When Li_Ga in ordered Ga0.5Al0.5Sb (P-4m2) (ordered alloy) is calculated with DD-RSH-CAM, the shortest Li–Sb bond length, q = -1 is 2.59 Å, the Δr(Li) from the lattice site, q = -1 is 0.03 Å, the shortest Li–Sb bond length, q = -2 is 2.59 Å and the Δr(Li) from the lattice site, q = -2 is 0.03 Å.